Formula & Space group & System & Functional & Result \\
\hline
Ag$_{2}$GeMo$_{2}$S$_{3}$ & Pm & - & r2SCAN+rVV10 & modulus of rigidity 32 GPa; elastic modulus 86 GPa \\
CuWNO$_{6}$ & P-1 & - & r2SCAN+rVV10 & site magnetic moment (max.) 0.68 μ_B; magnetisation μ$_{0M}$ 0.00 T; energy gain of the FM state over the most stable alternative spin configuration -13 meV per magnetic atom \\
HfTaCo$_{2}$ & Fm-3m & (211)-oriented surface & r2SCAN & specific surface energy 2.6 J m-2 \\
CeHSe & I4$_{1}$md & - & r2SCAN & crystal density 6.35 g/cm^3; decomposition energy (negative if stable) 19 meV/atom; E$_{coh}$ 4.59 eV/atom \\
Cu$_{3}$NiO$_{6}$ & P1 & - & r2SCAN+U & crystal density 6.07 g/cm^3; decomposition energy (negative if stable) 97 meV/atom \\
Mg$_{2}$HfVN$_{4}$ & I-4m2 & double counting: fixed, bands: pbesol, kelvin: 600 & PBEsol+DMFT at 600 K with a fixed double counting, paramagnetic & PM-state E$_{gap}$ (DMFT) 0.0 eV; DFT+DMFT mass enhancement factor 1.74; Sommerfeld coefficient γ per formula unit from DMFT 19.5 mJ/(mol K²); DMFT long-time local moment along one axis in the paramagnetic state, maximum over sites 0.75 μ_B; largest single-axis instantaneous local moment from dynamical mean-field theory 1.74 μ_B \\
Cu9Ge & R-3 & - & r2SCAN & ΔE$_{f}$ 0.0 eV/atom \\
BiGaSe$_{2}$ & R-3m & - & r2SCAN+D4 & modulus of rigidity 31 GPa; elastic modulus 74 GPa \\
BaPbZr$_{2}$O$_{6}$ & R3 & - & r2SCAN & ΔE$_{f}$ -3.1 eV/atom \\
Co$_{3}$PdAs$_{2}$ & P4mm & - & r2SCAN & ΔE$_{f}$ -0.1 eV/atom \\
Ag$_{2}$Zn$_{2}$O$_{5}$ & P1 & - & r2SCAN & calculated E$_{g}$ (direct) 0.23 eV \\
SrPb(SeO$_{4}$)$_{2}$ & I-4 & - & r2SCAN & volume per atom 14 Å^3/atom \\